First-principles data

DFT-r2SCAN gives an N dangling bond (backed by two Al and one Ga) with added H near the interface of Si3N4 on the polar faces of Al0.25Ga0.75N (1.0 Å into the Al0.25Ga0.75N from interface 2, the N face, (000-1), of Al0.25Ga0.75N against Si3N4) (remark: one site in one model; shallow levels aren't counted; a lower structure may be missing) a defect charge q stable over the whole Al0.25Ga0.75N bandgap of 0.00 e.
HISS predicts that a V_O–2F complex near the Al2O3/Al0.25Ga0.75N(0001) interface (a-Al2O3/Al0.25Ga0.75N(0001) Ga-face, interface 1, 0.8 Å into the a-Al2O3) (remark: one site in one model; shallow levels aren't counted) has a defect charge q stable over the whole Al0.25Ga0.75N bandgap of 0.00 e.